ordered WS<sub>1.5</sub>Te<sub>0.25</sub>Se<sub>0.25</sub> [P1] by TM (remark: doubtful: it includes the strain energy of another functional's geometry) -> E<sub>f</sub> -0.77 eV atom⁻¹
Ir<sub>4</sub>LaCaAs<sub>4</sub> [P4/mmm] by HSE06 (remark: doubtful: it includes the strain energy of another functional's geometry) -> E<sub>f</sub> -0.80 eV atom⁻¹